Computed values

Compound & Case & Functional & Remark & Density of atomic contacts across the interface between film-side Pb and electrode-side Ru [per nm²] & Shortest Pb(film)–Ru(electrode) distance [Å] & Mean contact distance between the film's lead and the electrode's ruthenium atoms [Å] & Density of atomic contacts across the interface between film-side Pb and electrode-side Sr [per nm²] & Shortest Pb(film)–Sr(electrode) distance [Å] & Mean contact distance between the film's lead and the electrode's strontium atoms [Å] \\
\hline
SrRuO3/t-PbTiO3 (P4mm)/SrRuO3 (001) junction with RuO2-terminated electrodes at zero bias (short circuit) & 17 cation planes thick, ending in PbO, cubic perovskite SrRuO3 strained to fit the film, abrupt single-domain model, with La in place of all the outermost cations at its top interface, polarized away from the top interface, at the interface that the polarization points toward & r2SCAN+rVV10 & not checked against measurements & 26.6 & 3.26 & 3.26 & 6.6 & 3.86 & 3.86 \\